{"formula": "the reaction Ir(C2H5)(CO)3* → Ir(CO)3* + C2H5* on Ir(111)", "xc": "harmonic transition-state theory on r²SCAN+rVV10//rev-vdW-DF2", "remark": "the same calculation in rev-vdW-DF2 missed its lab check on barriers", "base-10 logarithm of the per-site reverse rate constant in s⁻¹ at 300 °C and unit coverages": 2.6}